Simulation summary

r2SCAN run on FeB-type MnB [Pnma], -1% biaxial strain in the (100) plane finished: mean density of states in a window of roughly ±0.2 eV centred on E_F = 0.217 states/eV per atom, spin polarization near E_F = -19.34 %, largest on-site spin moment = 2.219 Bohr magnetons, energy difference ΔE with respect to the unstrained lattice = 2.979 meV atom⁻¹, mean in-plane stress (negative in compression) = -5.819 GPa
HISS run on Y2Ir2Ga [No. 71] finished: mean density of states in a window of roughly ±0.2 eV centred on E_F = 0.320 states/eV per atom, isotropic shear modulus μ (Hill approximation) = 46.93 GPa, Young's modulus E in the Hill approximation = 126.5 GPa, Poisson's ratio (Voigt–Reuss–Hill average) = 0.348, longitudinal sound speed in the polycrystalline material = 4.373 km s⁻¹, S-wave velocity of the polycrystalline material = 2.113 km s⁻¹
r2SCAN run on NiCuAl [No. 63], +2.4% biaxial strain in (010), no Poisson relaxation finished: mean density of states in a window of roughly ±0.2 eV centred on E_F = 0.295 states/eV per atom, energy difference ΔE with respect to the unstrained lattice = 15.53 meV atom⁻¹, mean in-plane stress (negative in compression) = 8.331 GPa
HSE06 run on ordered In0.5Ga0.5 [No. 187] finished: mean density of states in a window of roughly ±0.2 eV centred on E_F = 0.370 states/eV per atom, mean carrier speed at the Fermi energy = 16.79 10⁵ m/s
r²SCAN+D3(BJ)-ATM run on Ti3N [No. 65], lattice fixed to that of Ti3O finished: mean density of states in a window of roughly ±0.2 eV centred on E_F = 0.586 states/eV per atom, mean carrier speed at the Fermi energy = 3.104 10⁵ m/s, direction-averaged Drude plasma frequency = 3.843 eV, direction-averaged ρλ = 13.16 10⁻¹⁶ Ω m²
HSE06 run on NbPt [P4/mmm] finished: mean density of states in a window of roughly ±0.2 eV centred on E_F = 0.424 states/eV per atom, mean carrier speed at the Fermi energy = 7.624 10⁵ m/s, isotropic shear modulus μ (Hill approximation) = 134.9 GPa, Young's modulus E in the Hill approximation = 344.1 GPa, c11 = 501.9 GPa, c12 = 84.49 GPa
LDA (VWN) run on CaAl2La [Fm-3m] finished: mean density of states in a window of roughly ±0.2 eV centred on E_F = 0.776 states/eV per atom, mean carrier speed at the Fermi energy = 4.465 10⁵ m/s
LDA (VWN) run on AlRh2NiC [No. 123] finished: mean density of states in a window of roughly ±0.2 eV centred on E_F = 0.700 states/eV per atom
r2SCAN run on Sc4PSe3 [No. 221] (remark: doubtful) finished: mean density of states in a window of roughly ±0.2 eV centred on E_F = 0.482 states/eV per atom
r²SCAN-L run on Zr2S [No. 194] finished: mean density of states in a window of roughly ±0.2 eV centred on E_F = 0.424 states/eV per atom
HISS run on TiMo2RuN2 [No. 44] finished: mean density of states in a window of roughly ±0.2 eV centred on E_F = 0.218 states/eV per atom
r²SCAN+D3(BJ) run on hexagonal Sb2Te [P-3m1], +2% biaxial strain in the (0001) plane finished: mean density of states in a window of roughly ±0.2 eV centred on E_F = 0.061 states/eV per atom, energy difference ΔE with respect to the unstrained lattice = 5.926 meV atom⁻¹, mean in-plane stress (negative in compression) = 1.508 GPa
HSE06 run on YZn2Al [R-3m], on the lattice of YPd2Al finished: mean density of states in a window of roughly ±0.2 eV centred on E_F = 0.370 states/eV per atom, mean carrier speed at the Fermi energy = 7.222 10⁵ m/s
HSE06 run on MnPd5 [No. 189], strained +4.5% in shear between [1-100] and [11-20] (remark: not the ground state) finished: mean density of states in a window of roughly ±0.2 eV centred on E_F = 0.515 states/eV per atom, spin polarization near E_F = -59.05 %, largest on-site spin moment = 4.485 Bohr magnetons, energy difference ΔE with respect to the unstrained lattice = 4.818 meV atom⁻¹, shearing stress (τ) = 2.248 GPa
optB88-vdW run on RuAl7 [No. 10] finished: mean density of states in a window of roughly ±0.2 eV centred on E_F = 0.387 states/eV per atom
PBEsol run on Sc3AuGa3Si2 [P-62m] finished: mean density of states in a window of roughly ±0.2 eV centred on E_F = 0.541 states/eV per atom, isotropic shear modulus μ (Hill approximation) = 31.41 GPa, Young's modulus E in the Hill approximation = 85.48 GPa, c11 = 127.7 GPa, c12 = 102.0 GPa, c13 = 73.08 GPa